Calculated properties

crystal  space group  case  theory  calculated energy band gap [eV]
FeMnCdPb  P4mm  at 4.5 GPa  DFT (PBEsol)  0.00